First-principles data

With PET-OMAD-S (machine-learned potential), we obtain for Al2 Ni1 Rh1 (space group No. 123) a ΔH_mix relative to NiAl (Pm-3m) and RhAl (Pm-3m) of 31.18 meV atom⁻¹.